Calculations on a Ni-for-Cr substitution (NiCr) in Zr<sub>2</sub>CrZn in No. 123 (1 out of 8) with BEEF-vdW (remark: doubtful: it includes the strain energy of another functional's geometry) yield a substitution energy of -0.48 eV.

Calculations on the Pt<sub>7</sub>Ag<sub>4</sub> (001) surface in No. 12 (13.4 Å thick film) with PET-MAD-S 1.6 (machine-learned potential) yield a specific surface energy of 1.63 J m⁻².

Calculations on a P-for-C substitution (PC) in a sheet of Sc<sub>4</sub>C<sub>2</sub>F<sub>3</sub> (1 out of 8) with DFT (PBEsol) (remark: doubtful) yield a WF of 3.83 eV.

Calculations on the (100) surface of V2Sn in I4/mmm (8.1 Å film) with r2SCAN meta-GGA yield an average nearest-neighbour interatomic distance of 2.538 Å, a height difference between the highest and lowest nuclei in the film of 6.834 Å and a shortest interatomic contact of 2.399 Å.

With AM05, we obtain for the Ru<sub>2</sub>Co<sub>5</sub> (0001) surface in No. 166 (14.2 Å thick film) a WF of 5.07 eV.

Calculations on the (001) surface plane of palladium phosphide sulfide (PdPS) in No. 198 (11.6 Å thick film) with DFT (PBEsol) yield a conduction band minimum below the vacuum level of 5.13 eV.

Calculations on ordered Mg<sub>0.2</sub>Cd<sub>0.8</sub>Se<sub>0.2</sub>Te<sub>0.8</sub> in No. 8 with HSE06 hybrid DFT yield a theoretical widest gap in the density of states around E<sub>F</sub> of 1.711 eV and a theoretical electronic gap between occupied and empty levels of 1.711 eV.

With r2SCAN meta-GGA, we obtain for the Au<sub>4</sub>Zn (10-11) surface in No. 166 (10.0 Å thick film) an average nearest-neighbour interatomic distance of 2.684 Å, a height difference between the highest and lowest nuclei in the film of 8.990 Å and a shortest interatomic contact of 2.562 Å.